Calculated properties

At the DFT-LDA level, the (0001) surface of Li2AuP (P63/mmc) (15.6 Å film) (remark: doubtful: it includes the strain energy of another functional's geometry) shows a surface energy of 0.5 J/m2.

At the PET-OMat-S (machine-learned potential) level, orthorhombic SnSi2Ge3 (Imm2) shows a shear modulus (Hill average) of 40.87 GPa, a Young's modulus (Hill average) of 100.0 GPa, a Poisson's ratio (Hill average) of 0.224, a Vickers hardness (empirical estimate) of 6.171 GPa, a longitudinal speed of sound in a polycrystal of 5.062 km/s and a transverse speed of sound in a polycrystal of 3.020 km/s.

According to r2SCANh+D4, In8O11N (P1) (close pair) has a net spin moment of the cell of 2 μB and a largest spin moment on one atom of 0.761 μB.

According to HSE06@PBE, the (110) surface of alpha-CsCl (Pm-3m) (8.6 Å film) has an electron affinity of 0.8 eV.

At the rev-vdW-DF2 level, a sheet of rucklidgeite (Bi2PbTe4) (number of layers: 2) shows a mean distance to the nearest neighbour of 3.148 Å, a height between the outermost atoms of 25.47 Å and a mean spacing of the layers of 14.10 Å.

At the Stillinger-Weber (force field) level, rhombohedral HgCdSTe (R3m) shows a volume of 29 Å³/atom.

According to r2SCAN meta-GGA, a (100)-oriented surface of orthorhombic WNbO4 (Cmmm) (film thickness 7.0 Å) has a work function of 5.2 eV.

At the DFT-LDA level, a sheet of monoclinic MoNbSe4 (Cm) (number of layers: 1) shows a work function of 5.7 eV.

According to revTPSS, monoclinic SnGe2O6 (C2/c) has a hole mass (harmonic mean over directions) of 2.625 m_e.

At the HSE06 hybrid DFT level, a sheet of trigonal Ge2Sc2S5 (P-3m1) (number of layers: 2) shows an electron affinity of 4.8 eV.

According to DFT (PBEsol), the (100) surface of CoNiSi4 (Pmmn) (5.6 Å film) has a work function of 5.0 eV.

At the r2SCAN+rVV10 level, an indium-on-germanium substitution (In_Ge) in hexagonal ordered Ge1.5Si1.5N4 (P-6) (1 of 6 replaced) (remark: doubtful: it includes the strain energy of another functional's geometry) shows a substitution energy of 3.0 eV.